At the PET-OMat-S (machine-learned potential) level, Cr4Fe5 in I4/mmm shows a G_VRH of 89.52 GPa, an isotropic Young's modulus in the Voigt–Reuss–Hill (VRH) scheme of 225.9 GPa, an elastic stiffness coefficient c11 of 257.5 GPa, an elastic stiffness coefficient c12 of 103.9 GPa, an elastic stiffness coefficient c13 of 108.4 GPa and an elastic stiffness coefficient c33 of 268.2 GPa. At the Stillinger-Weber (force field) level, tetragonal Zn2SeTe in I-42d shows a G_VRH of 31.97 GPa, an isotropic Young's modulus in the Voigt–Reuss–Hill (VRH) scheme of 83.94 GPa, an elastic stiffness coefficient c11 of 106.5 GPa, an elastic stiffness coefficient c12 of 56.67 GPa, an elastic stiffness coefficient c13 of 59.17 GPa and an elastic stiffness coefficient c33 of 109.4 GPa.